Na2TaNbO6 in R3 (+1.5% biaxial strain in the (0001) plane) was studied in DFT (PBE), where its volume equals 13.6 Å³ per atom.
Cu3TeS3Cl in R3m (+1% biaxial strain in the (11-20) plane, other dimensions held) was studied in DFT (PBE), where its energy relative to the unstrained cell equals 1.566 meV/atom and its mean in-plane stress, positive in tension equals 1.185 GPa.
low quartz (SiO2) was studied in HSE06@PBE, where its computed band gap equals 7.69 eV. Measurements on it find a band gap of 8.9 eV (hexagonal, direct).
Within PW91, zeta-Mn2N (uniaxial strain ∥ [001]: +1.2%) is found to have a density of states within about 0.4 eV of the Fermi level of 0.883 states/eV per atom, a spin polarisation near the Fermi level of 5.07 % and a largest spin moment on one atom of 1.966 μB. Experimentally, unstrained Mn2N (orthorhombic, Pbcn) has an ordered moment of 1.6 μB (for Mn, 120 K).
cubic perovskite TaAgO3 (-3% biaxial strain in (001), no Poisson relaxation) was studied in HSE06@PBE, where its computed band gap equals 3.47 eV.
Within DFT (r2SCAN), monoclinic Nb3Zr2C2N3 in Cm (uniaxial strain ∥ [100]: +1.5%) (remark: doubtful: it includes the strain energy of another functional's geometry) is found to have an energy relative to the unstrained cell of 0.340 meV/atom.
tetragonal AlCuNiIr in P4mm was studied in DFT (PBEsol), where its density of states within about 0.2 eV of the Fermi level equals 0.666 states/eV per atom and its mean Fermi velocity equals 3.180 10⁵ m/s.
orthorhombic RuCo3Si8 in Cmmm (under 4 GPa pressure) was studied in CHGNet 0.3.0 (machine-learned potential), where its volume equals 13.2 Å³ per atom.
orthorhombic NiLuCsO3 in Imm2 was studied in DFT (LDA) (remark: doubtful: the average over energy may be far from the value at the Fermi level itself, and can even change the other way), where its density of states within about 0.2 eV of the Fermi level equals 0.236 states/eV per atom.
Hf2GeO6 in Immm was studied in DFT (PBEsol) (remark: doubtful: it includes the strain energy of another functional's geometry), where its formation energy equals -2.65 eV per atom.
Within DFT (PBE), monoclinic Zn6SSe5 in Cm is found to have a mean electron effective mass of 0.11 electron masses.
Within DFT (r2SCAN), tetragonal TiZrSr2O6 in P4/mmm (under 6 GPa pressure) is found to have a volume of 12.7 Å³ per atom.